{"formula": "ordered Li2TlAlSe0.5S3.5", "sg": "P1, no. 1", "xc": "SevenNet-0 (machine-learned potential)", "volume [Å3/atom]": 23}
{"formula": "AgAlClBr3", "sg": "P1", "xc": "DFT-PBEsol", "volume [Å3/atom]": 31}
{"formula": "YSc2N3", "sg": "P2_1/m, no. 11", "xc": "DFT-r2SCAN", "volume [Å3/atom]": 12}
{"formula": "LaRuPbSi", "sg": "P2_1/m, no. 11", "xc": "DFT-PBEsol", "volume [Å3/atom]": 22}
{"formula": "BaCoSi", "sg": "P4/nmm, no. 129", "xc": "DFT-PBEsol", "volume [Å3/atom]": 25}
{"formula": "Ti4VMo", "sg": "Amm2", "xc": "DFT-PBEsol", "volume [Å3/atom]": 16}
{"formula": "In8Bi7P", "sg": "Imm2", "xc": "PET-OMat-S (machine-learned potential)", "volume [Å3/atom]": 41}
{"formula": "Pd4Ag", "sg": "Immm", "xc": "EAM (force field)", "volume [Å3/atom]": 15}